DFT results

one oxygen atom adsorbed on the bare (0001) face of β-phase Si3N4 / rev-vdW-DF2 (remark: the same calculation in r2SCAN+rVV10 missed its lab check on barriers; the surface is metastable, as it has a lower form) / lowest hopping diffusion barrier: 1.373 eV
single Ru adatom on a single pseudomorphic layer of Cu on Co(0001) / r2SCAN+rVV10 (remark: not checked against measurements; the added element's arrangement is assumed) / lowest hopping diffusion barrier: 0.024 eV